Computed values

At the r2SCAN meta-GGA level, LiCa2Ta3O10 (I-4m2) shows a minimum CB to CB+1 separation ΔE_min around the CBM of 0.24 eV and a minimum VB1–VB2 splitting over states near the VBM of 0.01 eV.
According to r2SCAN+rVV10, Li4LaAsI4 (I4/mmm) has a minimum CB to CB+1 separation ΔE_min around the CBM of 0.24 eV, a minimum VB1–VB2 splitting over states near the VBM of 0.00 eV, a splitting between the spin-up and spin-down conduction band minima of 0.00 eV, an energy separation between the VBM and the opposite-spin valence band edge of 0.00 eV and a mean conduction-band effective mass parallel to the layers of 0.16 m_0.
At the r2SCAN+rVV10 level, Ca2GaSeBr5 (P3m1) shows a minimum CB to CB+1 separation ΔE_min around the CBM of 3.19 eV, a minimum VB1–VB2 splitting over states near the VBM of 0.00 eV and a mean conduction-band effective mass parallel to the layers of 0.17 m_0.
At the r2SCAN meta-GGA level, FeOCl-type ZrNCl shows a minimum CB to CB+1 separation ΔE_min around the CBM of 1.06 eV, a minimum VB1–VB2 splitting over states near the VBM of 0.95 eV, a splitting between the spin-up and spin-down conduction band minima of 0.00 eV, an energy separation between the VBM and the opposite-spin valence band edge of 0.00 eV and a ⟨mh*⟩ parallel to the layers (r²SCAN) of 0.49 m_0.
At the r2SCAN+rVV10 level, Th2ZrN3Br3 (Pmmn) shows a minimum CB to CB+1 separation ΔE_min around the CBM of 1.45 eV, a minimum VB1–VB2 splitting over states near the VBM of 0.00 eV, a splitting between the spin-up and spin-down conduction band minima of 0.00 eV, an energy separation between the VBM and the opposite-spin valence band edge of 0.00 eV and a mean conduction-band effective mass parallel to the layers of 0.30 m_0.
According to r2SCAN+rVV10, Lu2CCl2 (P3m1) has a minimum CB to CB+1 separation ΔE_min around the CBM of 2.95 eV, a minimum VB1–VB2 splitting over states near the VBM of 0.00 eV, a splitting between the spin-up and spin-down conduction band minima of 0.00 eV, an energy separation between the VBM and the opposite-spin valence band edge of 0.00 eV and a mean conduction-band effective mass parallel to the layers of 0.43 m_0.
According to r2SCAN+rVV10, Tl2LaI5 (P2_1/m) has a minimum CB to CB+1 separation ΔE_min around the CBM of 0.00 eV, a minimum VB1–VB2 splitting over states near the VBM of 0.00 eV, a splitting between the spin-up and spin-down conduction band minima of 0.00 eV and an energy separation between the VBM and the opposite-spin valence band edge of 0.00 eV.
At the r2SCAN+rVV10 level, RbCrSCl (P4/nmm) shows a minimum CB to CB+1 separation ΔE_min around the CBM of 0.00 eV and a minimum VB1–VB2 splitting over states near the VBM of 0.50 eV.
At the r2SCAN meta-GGA level, Sr2Mn2OSe2F2 (I4/mmm) shows a minimum CB to CB+1 separation ΔE_min around the CBM of 0.00 eV and a minimum VB1–VB2 splitting over states near the VBM of 0.58 eV.
At the r2SCAN+rVV10 level, LaInI4 (Amm2) shows a minimum CB to CB+1 separation ΔE_min around the CBM of 0.06 eV, a minimum VB1–VB2 splitting over states near the VBM of 1.35 eV, a splitting between the spin-up and spin-down conduction band minima of 0.00 eV, an energy separation between the VBM and the opposite-spin valence band edge of 0.00 eV and an average in-plane hole effective mass of 0.36 m_0.
According to r2SCAN meta-GGA, Ba2Mn2SbAsF2 (P4/nmm) has a minimum CB to CB+1 separation ΔE_min around the CBM of 0.00 eV and a minimum VB1–VB2 splitting over states near the VBM of 0.00 eV.
According to r2SCAN meta-GGA, Li10Hf2MoN8 (C2/m) has a minimum CB to CB+1 separation ΔE_min around the CBM of 0.02 eV, a minimum VB1–VB2 splitting over states near the VBM of 0.01 eV, a splitting between the spin-up and spin-down conduction band minima of 0.00 eV and an energy separation between the VBM and the opposite-spin valence band edge of 0.00 eV.